First-principles data

r²SCAN gives an In atom (with a share of the trapped electrons; neighbours O at 2.07, 2.15, 2.25 and 2.35 Å; nearest metal In at 2.80 Å; 2.66 Å from the defect) at interstitial H (charge -1; as a hydroxyl; nearest metals Ga at 2.4 Å, Ga at 2.5 Å, Zn at 2.5 Å, Ga at 2.6 Å and In at 2.7 Å) in amorphous InGaZnO4 (cooled at 3 K/ps) (remark: such values missed their lab check, which had only other elements; a learned potential made the glass; metals trap two of the electrons, and in HSE06 such forms are almost never as stable as charge +1; includes a lasting rearrangement of the glass; the sign means little, as η is near 1) a ¹¹⁵In nuclear quadrupole coupling constant (C_Q) of -246 MHz and an asymmetry parameter of the nuclear quadrupole interaction of 0.92.